antipolar orthorhombic (Pbca) HfO₂ doped with 9.38 cat.% Pb, charge-compensated by oxygen vacancies on 4.69% of the O sites, stress-free, one quasi-random Hf29Pb3O61 cell | r²SCAN+rVV10 | mean net Bader charge of Pb 1.38 e | mean net Bader charge of Hf 2.72 e | mean net Bader charge of O -1.36 e
vacancy-compensated Pb-doped ZrO₂ (monoclinic, P21/c) with 3.12% Pb on cation sites and 1.56% vacancies on O sites, stress-free, one quasi-random Zr31PbO63 cell | r²SCAN+rVV10 | mean net Bader charge of Pb 1.37 e | mean net Bader charge of Zr 2.68 e | mean net Bader charge of O -1.34 e
polar orthorhombic HfO₂ (space group 29) with cation-site Pb at 6.25% and compensating O vacancies on 3.12% of the O sublattice, stress-free, one quasi-random Hf30Pb2O62 cell | r²SCAN+rVV10 | mean net Bader charge of Pb 1.36 e | mean net Bader charge of Hf 2.72 e | mean net Bader charge of O -1.36 e